DFT results

Q: What does PBEsol at r2SCAN's lattice give for Al on Si's site next to Al on Si's site in alpha-quartz SiO2 (space group P3221) (charge -1, C1 symmetry, atom: the defect's Al, with 4 O as neighbours)?
A: The Einstein wavenumber ν̃_E in the stiffest direction with the remaining atoms held fixed is 554 1/cm.

Task: estimate the r2SCAN meta-GGA result for the Oᵢ–O(N) center in beta-N₄Si₃ (charge -1, Cs symmetry, atom: the defect's O with the longer distance to its nearest Si, with 2 Si as neighbours) (remark: the structure may be metastable in r2SCAN).
Answer: Einstein wavenumber ν̃_E in the stiffest direction with the remaining atoms held fixed 874 1/cm, ν̃_E (intermediate-stiffness axis, all other atoms fixed) 521 1/cm and Einstein-oscillator wavenumber ν̃_E for one atom vibrating along its axis of smallest force constant in an otherwise rigid lattice 363 1/cm